When TiTaMoCo in Imm2 is calculated with PET-OMat-S (machine-learned potential), the bulk elastic modulus is 180 GPa.
We ran optB88-vdW on LuWF6 in Fm-3m and found that its bulk elastic modulus is 94 GPa.
We ran MACE-MPA-0 (machine-learned potential) on Sb3AuO6 in P2/m and found that its bulk elastic modulus is 82 GPa.
When Mn2Co3Ga in Cmmm is calculated with PET-OMat-S (machine-learned potential), the bulk elastic modulus is 199 GPa.